Simulation summary

crystal & space group & measured & method & remark & formation energy from the elements [eV per atom] \\
\hline
orthorhombic cesium peroxide (CsO) & Cmce, No. 64 & Cs2O2 (Immm): formation enthalpy = -497.87 kJ/mol (298.15 K) & GAM & doubtful: it includes the strain energy of another functional's geometry & -0.8 \\
tetragonal ordered Ta$_{0.5}$Nb$_{0.5}$Ni & P4/mmm, No. 123 & - & HSE06 hybrid DFT & doubtful: it includes the strain energy of another functional's geometry & -0.1 \\
CaPbCdO2I2 & Cm & - & HSE06 hybrid DFT & doubtful: it includes the strain energy of another functional's geometry & -1.5 \\
LaH2I & P-3m1 & - & r²SCAN+D3(BJ) & - & -1.2 \\